r2SCAN meta-GGA run on La on a Hf site at the (-111) twin boundary of monoclinic HfO2, Hf site at 1.8 Å from the boundary plane, net charge -1, 1 solute/1.32 nm² (remark: not checked against measurements; no finite-size charge correction; the two grains differ in potential) finished: E_seg relative to a substitutional site in bulk HfO2 (negative if bound) = -0.67 eV